Formula; Symmetry; Case; Functional; Remark; Result; measured
Ag40SnSi7O32; Cm, no. 8; -; HSEsol; -; "calculated band gap with SOC 1.54 eV; density ρ 7.65 g/cm3; ΔE vs. competing phases 33 meV atom⁻¹"; -
titanium disulphide (TiS2); R-3m, no. 166; (0001) slab; r2SCAN+rVV10; -; surface formation energy 0.11 J m-2; -
Sr3SnO4; Pmn21, no. 31; -; HSE06 hybrid DFT; -; calculated smallest direct gap 3.35 eV; -
LiZnP; F-43m; -; r2SCAN meta-GGA; -; lowest antisite pair formation energy 0.88 eV; -
SiS2; P63mc; -; r2SCAN+rVV10; -; formation energy from the elements -0.65 eV/atom; SiS2 (Ibam): formation enthalpy = -250.6 kJ/mol (298 K)
zircon-type lutetium vanadate(100) slab; -; against: water; DD-RSH-CAM, as a correction to r2SCAN; -; "DD-RSH-CAM ionization potential 9.74 eV; depth of the DD-RSH-CAM conduction band minimum below the vacuum level 3.75 eV"; -
Sr3Bi2Se6; R-3m, no. 166; neutral Se vacancy (V_Se); HSE06+D3; -; change in net spin moment caused by a single vacancy 0.00 Bohr magnetons; -
delafossite copper(I) gallium oxide; R-3m, no. 166; -; r2SCAN meta-GGA; -; formation energy from the elements -1.50 eV/atom; -
rubidium platinocyanide (Rb2Pt(CN)4); Imma, no. 74; -; HSE06 hybrid DFT; relaxed again to an a axis 8% longer than its try's; "HSE06 Raman efficiency of the most intense line above 50 cm⁻¹ 165.6 10⁻⁹ per cm and steradian; HSE06-calculated total Raman efficiency S_tot for shifts above 50 cm⁻¹ without LO lines 571.5 10⁻⁹ per cm and steradian; strongest-peak-to-total Raman area ratio A_peak/A_total (HSE06) 29 %; ω_max(Γ) in HSE06 without LO-TO splitting 2267 1/cm"; -
CoNi3Si4; Pm; -; r2SCAN meta-GGA; -; total magnetic moment per atom 0.00 μ_B/atom; -
ZrFe3; P63/mmc, no. 194; -; r2SCAN meta-GGA; -; "weighted surface energy of the Wulff shape 1.81 J m-2; relative area of the most exposed facet family in the Wulff construction 34 %; particle flatness (Wulff model) 1; elongation of the equilibrium morphology 1.071; sphericity Ψ of the equilibrium particle shape 0.96; formation energy of a 5 nm nanoparticle 0.319 eV/atom"; -
CuMgVO4; Cmcm, no. 63; -; HSE06 hybrid DFT; -; calculated smallest direct gap 2.83 eV; -